DFT results

crystal  space group  method  incompressibility [GPa]
InSr<sub>7</sub>  Cmcm  r2SCAN  14
BaHfN<sub>5</sub>Ti<sub>3</sub>  Cmcm  r2SCAN  155
Lu<sub>7</sub>O<sub>24</sub>ThV<sub>8</sub>  Pm  r2SCAN  201
Ba<sub>8</sub>O<sub>23</sub>Pd<sub>8</sub>  P-1  r2SCAN+U  72
AlGeO<sub>5</sub>Y  Pbam  r2SCAN  198
Ba<sub>3</sub>Mo<sub>3</sub>O<sub>20</sub>Rb<sub>2</sub>Re<sub>2</sub>  I4<sub>1</sub>/a  r2SCAN  43
CO<sub>2</sub>Sc<sub>3</sub>  C2/c  r2SCAN  182
Bi<sub>2</sub>InLuS<sub>6</sub>  Pmn2<sub>1</sub>  r2SCAN+rVV10  47
cubic perovskite BaMoO<sub>3</sub>  Pm-3m  r2SCAN  184
KNi4Sc16Ge4Te16  P-6m2  r2SCAN+rVV10  31
Hf<sub>8</sub>N<sub>9</sub>Sc<sub>2</sub>Sn<sub>2</sub>  P4/mmm  r2SCAN  188
ClFe<sub>3</sub>O<sub>8</sub>Pb<sub>4</sub>  P4/mbm  r2SCAN+U  91
Ba<sub>2</sub>O<sub>6</sub>PbTe  C2/m  r2SCAN+rVV10  114
O<sub>11</sub>SnTa<sub>4</sub>  P2/c  r2SCAN  130
Cs<sub>2</sub>F<sub>4</sub>Sn  Cmcm  r2SCAN  12
Ni<sub>4</sub>Pt<sub>2</sub>W<sub>3</sub>  P2<sub>1</sub>/m  r2SCAN  288